Calculated properties

4H-SiC (P6₃mc, hexagonal), complex of a native C interstitial and a substitutional B impurity at the C site, 4H polytype, charge 0, spin 1/2, on the quasi-cubic site of C, about Cs symmetry, nucleus: C with 1 B at 1.39 Å and 2 Si at 1.77 Å, with the most spin
functional: PBEsol on HSE06 geometries
remark: this charge is never the stable one
isotropic ¹³C hyperfine coupling a: 44.5 MHz
axial ¹³C hyperfine coupling b (A∥ = a + 2b): 36.2 MHz
net spin on the atom (in its Voronoi cell): 0.375 electrons

cubic diamond (C), divacancy, charge +1, spin 1/2, about Cs symmetry, nucleus: C with 3 C at 1.49 to 1.51 Å, with the most spin, mean of 2 alike
functional: DD-PBE0 on HSE06 geometries
remark: may be spin-contaminated
isotropic ¹³C hyperfine coupling a: 135 MHz
axial ¹³C hyperfine coupling b (A∥ = a + 2b): 39.0 MHz
net spin on the atom (in its Voronoi cell): 0.375 electrons